DFT results

r2SCAN run on CrPt [C2/m] finished: magnetic moment = 0.00 μB per atom